AuPd5 [P4/mmm]; PET-OMat-S (machine-learned potential); lowest zone-center optical phonon frequency (negative if imaginary): 55.74 cm-1
LiAs3O8 [C2/m]; SevenNet-0 (machine-learned potential); G_Hill: 30.54 GPa; E_Hill: 74.55 GPa; Poisson's ratio from the Hill-averaged bulk and shear moduli: 0.221; v_L (polycrystal): 4.671 km/s; speed of sound (shear waves, polycrystal): 2.797 km/s; Debye temperature (elastic): 394.4 K
Pt3Rh [I4/mmm]; DFT (PBEsol); (ρλ)_ab: 3.458 10⁻¹⁶ Ω m²; ρ × λ parallel to the c axis: 3.963 10⁻¹⁶ Ω m²
B5P3Sb2 [R3m]; r²SCAN+SOC; E_form: 0.00 eV per atom